First-principles data

Crystal & Symmetry & Theory & Remark & Result & lab value \\
\hline
CaS (100) (Fm-3m) grown on SrTiN$_{2}$ (001) (P4/nmm), lattice match 2 & - & r2SCAN+rVV10 & - & W$_{sep}$ 0.435 J m⁻²; shortest interatomic distance across the interface 2.58 Å; dipole potential step across the interface 0.542 eV & - \\
Cmcm TiSi2(021) on Fd-3m La2Zr2O7(110) & - & r2SCAN+rVV10 & - & shortest interatomic distance across the interface 1.68 Å; dipole potential step across the interface 2.15 eV & - \\
W (110)–Ta-terminated tungsten carbide-structured TaN (10−11) interface & - & r2SCAN+rVV10 & - & W$_{sep}$ 5.33 J m⁻²; work of adhesion (capped at twice the metal surface energy) 5.33 J m⁻²; Young–Dupré contact angle 68.7 degrees; equilibrium interfacial distance d$_{0}$ 2.24 Å & - \\
BaF$_{2}$ (110) (Fm-3m) grown on Ca$_{2}$Si (011) (Pnma) & - & r2SCAN+rVV10 & - & W$_{sep}$ 1.03 J m⁻²; shortest interatomic distance across the interface 2.28 Å; dipole potential step across the interface -1.94 eV & - \\
GaAs/ZnSe on AlAs(110) & - & HSE06 with spin–orbit coupling & this method failed a lab check: barrier for electrons & conduction band offset of ZnSe with respect to GaAs 0.0739 eV & the interface of GaAs with ZnSe: conduction band offset 0.113 eV (in size, internal photoemission) \\
MgAu (110) (Pm-3m)/IrF$_{3}$ (10-11) (R-3c) & - & r2SCAN+rVV10 with HSE06 band edges & this method failed a lab check: a barrier's change between two metals on one substrate & Schottky barrier height for electrons 1.57 eV; Schottky barrier height for holes 1.66 eV & - \\
ScCrC2 & P63/mmc & r2SCAN+rVV10 & - & total magnetic moment per atom 0.0 μB per atom & - \\
Au(111) on MgO(110) (rock salt structure) & - & r2SCAN+rVV10 with HSE06 band edges & - & Schottky barrier height for electrons 3.92 eV & - \\
TiAlN$_{2}$ (001) (P4/mmm) [rock salt (100)] grown on BaSiN$_{2}$ (010) (Cmce) & - & r2SCAN+rVV10 & - & shortest interatomic distance across the interface 2.33 Å; dipole potential step across the interface 1.82 eV & - \\
CuAu$_{3}$ (110) (Pm-3m) grown on AlInN$_{2}$ (100) (Pmc2$_{1}$) [wurtzite (11-20)] & - & r2SCAN+rVV10 & - & shortest interatomic distance across the interface 1.91 Å; dipole potential step across the interface 0.428 eV & - \\
Rb$_{2}$PtC$_{2}$ (10-10) (P-3m1) grown on Ag$_{2}$BaS$_{2}$ (0001) (P-3m1) & - & r2SCAN+rVV10 & - & W$_{sep}$ 0.621 J m⁻²; shortest interatomic distance across the interface 2.68 Å; dipole potential step across the interface -2.62 eV & - \\
LaAlO$_{3}$ (10-14) (R-3c)/K$_{2}$O (110) (Fm-3m) interface, lattice match 2 & - & r2SCAN+rVV10 with HSE06 band edges & - & valence band offset of LaAlO$_{3}$ with respect to K$_{2}$O -1.76 eV; conduction band offset of LaAlO$_{3}$ with respect to K$_{2}$O 0.264 eV & - \\